hcp Ag, (0001) surface plane, 4.7 Å thick
functional: GGA-PBEsol
remark: doubtful: the k-mesh, or the interpolation on it, may be too coarse
work function: 4.61 eV
measured: Ag (phase not stated): work function 4.3 eV (vacuum work function)